Calculated properties

[diffusion Monte Carlo on cohesion (with LDA's fixed nodes)] BeCN2 (I-4m2): diffusion Monte Carlo cohesive energy = 5.66 eV atom⁻¹
[DFT-r2SCAN] InMoO3 (No. 12): formation enthalpy = -1.8 eV atom⁻¹
[DFT-r2SCAN] Co2RuIr (I-4m2): ρ = 13.68 g/cm3, formation energy with respect to competing phases = 144 meV per atom, cohesive energy (E_coh) = 5.60 eV atom⁻¹, electronic DOS g(EF) = 1.14 per eV per atom
[DFT-r2SCAN] Zr3Cu5 (P1) (remark: the magnetic order is undecided): magnetic moment per atom = 0.1 Bohr magnetons per atom
[DFT-r2SCAN] Mo3GaC2 (No. 25): magnetic moment per atom = 0.0 Bohr magnetons per atom
[DFT-r2SCAN] YTh4CdAs4 (No. 87): formation enthalpy = -1.3 eV atom⁻¹
[r2SCAN+rVV10] InGeTe (R-3m): formation enthalpy = -0.3 eV atom⁻¹
[DFT-r2SCAN] BaCoTe3 (No. 11): formation enthalpy = -0.9 eV atom⁻¹
[r2SCAN+rVV10] BiTi2O6 (No. 2): V/N = 12 A^3/atom
[DFT-r2SCAN] BaVC (No. 129): calculated band gap = 0.0 eV
[DFT-r2SCAN] YAgOTe (No. 129): formation enthalpy = -2.0 eV atom⁻¹
[DFT-r2SCAN] BaGeO2(SO4) (No. 4): ρ = 4.49 g/cm3, formation energy with respect to competing phases = 69 meV per atom, cohesive energy (E_coh) = 5.05 eV atom⁻¹